Ga₄NPAs₂ (Amm2), Imm2 chemical order, 50% hetero-pairs by PBEsol → energy relative to the Amm2 order 0.000 meV/atom
BaSrZr2O6 (P4/mmm) by PET-OMat-S (machine-learned potential) → energy relative to the Amm2 order 2.151 meV/atom
ordered Hf₁.₅Zr₀.₅N (Immm) by LDA (remark: doubtful: it includes the strain energy of another functional's geometry) → energy relative to the Amm2 order 0.334 meV/atom
KLaTi₂O₆ (P4/mmm) by PET-OMAD-S+D3(BJ) (machine-learned potential) → energy relative to the Amm2 order 1.605 meV/atom
In₄Al₂B₂Sb₃As₅ (P1) by PBEsol → energy relative to the Amm2 order 21.16 meV/atom